DFT results

transition-state theory on CCSD(T)//PBE0-D3(BJ) predicts that the gas-phase reaction GeCl3(NEt2) → GeCl3(NHEt) + C2H4 (remark: not checked against measurements) has a log10 k∞ (s⁻¹) at 200 °C of -20.0, a log10 k∞ (s⁻¹) at 300 °C of -14.1 and a log10 k∞ (s⁻¹) at 400 °C of -10.0.
harmonic transition-state theory on optB88-vdW//rev-vdW-DF2 gives the reaction CCHCH(O)CHCHC* + O* → CCHCHC(O)CHC* + OH* on Ru(10-15) (remark: the same calculation in rev-vdW-DF2 missed its lab check on barriers; a much lower path may exist) a log10 of the site-normalized forward rate constant in s⁻¹ at unit coverages, 200 °C of -8.2, a log10 of the site-normalized forward rate constant in s⁻¹ at unit coverages, 300 °C of -4.4, a log10 of the site-normalized forward rate constant in s⁻¹ at unit coverages, 400 °C of -1.7 and a log10 of the reverse rate constant in s⁻¹ at 300 °C, per site at unit coverages of -7.9.
rev-vdW-DF2 gives the reaction Mo(N(CH3)2)2(NH3)* → Mo(N(CH3)2)(NH3)* + N(CH3)2* on Mo/N-terminated β-Mo2N(001) a stretched Mo-N bond length in the TS geometry (bond breaking) of 3.09 Å, a TS imaginary mode frequency with a frozen slab (absolute value) of 141 cm-1, a q_Bader(ads) at the TS of -0.33 e and a ΔZPE‡ (forward) of -0.06 eV.
DFT-LDA gives tetragonal (P42/nmc) Hf0.5Zr0.5O2 with Sc on 6.25% of the cation sites and compensating vacancies on 1.56% of the O sites (clamped to the polar phase's (111) plane at -1% biaxial strain, in its own lowest orientation, one quasi-random Hf15Zr15Sc2O63 cell) (remark: the same calculation in r2SCAN+rVV10 missed its lab check) a mean static dielectric constant at fixed strain of 45.0, a static relative permittivity perpendicular to the film plane, strain held fixed, 4-fold axis inclined about 55° to the normal of 55.2, a lowest principal static κ at fixed strain of 20.6, an intermediate principal clamped static permittivity ε^S of 42.6 and a maximum principal static dielectric constant, strain-clamped of 71.9.